Task: estimate the MACE-MPA-0 (machine-learned potential) result for TaVSe5 (Pm).
Answer: G_Hill 4.90 GPa, VRH Young's modulus 12.16 GPa, isotropic Poisson ratio (VRH) 0.242, polycrystalline longitudinal sound velocity 1.738 km s⁻¹, shear sound speed (polycrystalline) 1.014 km s⁻¹ and Debye temperature from elastic constants 106.3 K

Q: What does PET-OMAD-S (machine-learned potential) give for Hf₂Nb₅N₇ (C2/m, No. 12)?
A: The G_Hill is 141.4 GPa and the VRH Young's modulus is 360.8 GPa.

Task: estimate the PET-OMat-S (machine-learned potential) result for KLiMnS₂ (I4̄m2, No. 119) (remark: not the ground state).
Answer: G_Hill 10.59 GPa, VRH Young's modulus 28.17 GPa, elastic tensor component C11 69.78 GPa, elastic tensor component C12 11.24 GPa, elastic tensor component C13 12.80 GPa and elastic tensor component C33 41.82 GPa

Task: estimate the MACE-MPA-0 (machine-learned potential) result for Ti₃Co₃Ge₂Si (P6̄, No. 174).
Answer: G_Hill 71.91 GPa, VRH Young's modulus 190.5 GPa, elastic tensor component C11 252.2 GPa, elastic tensor component C12 123.6 GPa, elastic tensor component C13 157.3 GPa and elastic tensor component C33 249.7 GPa

Q: What does SevenNet-l3i5 (machine-learned potential) give for Ti₃Mo₃C₄Si₂ (P3m1, No. 156)?
A: The G_Hill is 77.82 GPa, the VRH Young's modulus is 208.2 GPa, the elastic tensor component C11 is 314.1 GPa, the elastic tensor component C12 is 145.4 GPa, the elastic tensor component C13 is 173.3 GPa and the elastic tensor component C33 is 315.1 GPa.

Task: estimate the MACE-MPA-0+D3(BJ) (machine-learned potential) result for MgCdZnO₃ (P3m1, No. 156).
Answer: G_Hill 29.33 GPa, VRH Young's modulus 80.85 GPa, elastic tensor component C11 158.5 GPa, elastic tensor component C12 80.50 GPa, elastic tensor component C13 80.08 GPa and elastic tensor component C33 206.5 GPa

Task: estimate the MACE-MPA-0 (machine-learned potential) result for tantalum dioxide (Pa3̄, No. 205).
Answer: G_Hill 66.73 GPa, VRH Young's modulus 186.1 GPa, elastic tensor component C11 411.2 GPa, elastic tensor component C12 233.0 GPa, elastic tensor component C44 54.93 GPa and isotropic Poisson ratio (VRH) 0.394

Task: estimate the MACE-MPA-0 (machine-learned potential) result for CoAuCu (P3m1).
Answer: G_Hill 47.26 GPa, VRH Young's modulus 127.8 GPa, elastic tensor component C11 232.3 GPa, elastic tensor component C12 128.6 GPa, elastic tensor component C13 87.59 GPa and elastic tensor component C33 230.1 GPa

Q: What does SevenNet-0 (machine-learned potential) give for SiC (Imm2)?
A: The G_Hill is 88.07 GPa, the VRH Young's modulus is 220.6 GPa, the isotropic Poisson ratio (VRH) is 0.252, the polycrystalline longitudinal sound velocity is 9.156 km s⁻¹, the shear sound speed (polycrystalline) is 5.270 km s⁻¹ and the Debye temperature from elastic constants is 795.8 K.
In the lab, SiC (3C, F-43m) shows a Debye temperature of 1200 K. In the lab, SiC (P63mc) shows a longitudinal speed of sound of 12.13 km/s (ceramic, pressureless sintered Enhanced Hexoloy, residual porosity, density 3.156 g/cm3, ultrasonic). In the lab, SiC (alpha, P63mc) shows a shear modulus of 186 GPa (293 K). In the lab, SiC (phase not stated) shows a Young's modulus of 410 GPa (dense ceramic), a Poisson's ratio of 0.19 (298 K) and a transverse speed of sound of 7485 m/s (ceramic).

Task: estimate the PET-OMAD-S (machine-learned potential) result for In₂GaAl₂P₅ (Cm, No. 8).
Answer: G_Hill 36.53 GPa and VRH Young's modulus 94.18 GPa

Task: estimate the PET-OMAD-S+D3(BJ) (machine-learned potential) result for Bi₂SeTe₂ (R3m, No. 160).
Answer: G_Hill 23.71 GPa, VRH Young's modulus 60.90 GPa, elastic tensor component C11 76.07 GPa, elastic tensor component C12 24.84 GPa, elastic tensor component C13 38.27 GPa and elastic tensor component C33 68.82 GPa

Q: What does GFN1-xTB (tight binding) give for In3P2As (I-4m2)?
A: The G_Hill is 20.54 GPa, the VRH Young's modulus is 55.54 GPa, the elastic tensor component C11 is 94.88 GPa, the elastic tensor component C12 is 39.29 GPa, the elastic tensor component C13 is 52.79 GPa and the elastic tensor component C33 is 82.37 GPa.